Q: What does DFT (r2SCAN) give for Bi2LaLiRb2 in P-4m2, no. 115?
A: The calculated band gap is 1.32 eV.

Q: What does DFT (r2SCAN) give for beta-hafnium molybdate?
A: The formation energy per atom is -2.55 eV/atom.

Task: estimate the DFT (r2SCAN) result for LiBe2AlO4 in I-4.
Answer: magnetic moment 0.00 μB/atom

Task: estimate the r2SCAN+rVV10 result for ordered CrSBr0.5Cl0.5 in Pmm2, no. 25.
Answer: formation energy per atom -1.18 eV/atom